Formula & Symmetry & Theory & Net moment [μB per atom] \\
\hline
Sr2CrO4Cl & Pbcm & r2SCAN+U & 0.12 \\
La2CoNi3 & R-3m & r2SCAN meta-GGA & 0.00 \\
ScCo4Ga8 & I4/mmm & r2SCAN meta-GGA & 0.00 \\
double perovskite Sr2CrSbO6 & I4/m & r2SCAN+U & 0.00 \\
TaNi14Zn & P4/mmm & r2SCAN meta-GGA & 0.44 \\
K6TcF12 & P-1 & r2SCAN meta-GGA & 0.16 \\
CrNpOSe2 & C2/m & r2SCAN meta-GGA & 1.40 \\
TlCoInCl6 & C2 & r2SCAN+U+rVV10 & 0.00 \\